DFT results

monoclinic Ga2S3 (Cc, #9)
functional: PET-OMat-S (machine-learned potential)
lowest optical phonon at the zone centre (negative if imaginary): 77.47 cm⁻¹

TaNbC2 (Cm, #8)
functional: revPBE
density of states within about 0.4 eV of the Fermi level: 0.336 states/eV per atom

CsPbI3 (I4/mcm, #140)
functional: HSE06@PBE
calculated smallest direct gap: 1.821 eV

Zn2SSe (P3m1, #156), -4.5% (0001) biaxial strain, out-of-plane dimension fixed
functional: MACE-MPA-0 (machine-learned potential)
energy relative to the unstrained cell: 47.28 meV/atom
mean in-plane stress, positive in tension: -8.458 GPa

BaPbZrNbO6 (F-43m, #216)
functional: SevenNet-l3i5 (machine-learned potential)
volume: 14.7 Å³ per atom

TiPtS2Se2 (P-3m1, #164), biaxially strained by +2% in the (0001) plane
functional: rev-vdW-DF2
strain normal to the (0001) plane: -2.045 %

L12 NiPt3 (Pm-3m)
functional: DFT (PBEsol)
volume: 14.0 Å³ per atom

Nb2S3Se (R3m, #160)
functional: GFN1-xTB (tight binding)
density of states within about 0.2 eV of the Fermi level: 1.429 states/eV per atom

YAl3N4 (Cmmm, #65), biaxially strained by +3% in the (001) plane
functional: PBE0@PBE
calculated smallest direct gap: 3.660 eV

In5S5Cl (P21/m, #11)
functional: DFT (PBE)
shortest distance from S to its first shell of neighbours: 2.540 Å
longest distance from S to its first shell of neighbours: 2.706 Å

SrFe5O8 (P4/m, #83)
functional: DFT (r2SCAN)
largest spin moment on one atom: 3.890 μB

AgYOS (Pmm2, #25)
functional: DFT (PBEsol)
lowest optical phonon at the zone centre (negative if imaginary): 80.06 cm⁻¹

ZrGeO4 (P-4m2, #115), at 3 gigapascals
functional: DFT (PBE)
remark: doubtful
hole mass (harmonic mean over directions): 1.519 m_e

Zr3TiSi4 (Pm), -3% uniaxial strain along [010]
functional: DFT-LDA
density of states within about 0.2 eV of the Fermi level: 0.315 states/eV per atom

AgSbOS (P3m1, #156)
functional: MACE-MPA-0 (machine-learned potential)
remark: doubtful: it relaxed to a cell whose proportions differ from the given one's by over 8%
lowest optical phonon at the zone centre (negative if imaginary): -67.88 cm⁻¹

tetragonal Sr2NiMoO6, +3% uniaxial strain parallel to [100]
functional: DFT (r2SCAN)
remark: doubtful
hole mass (harmonic mean over directions): 0.681 m_e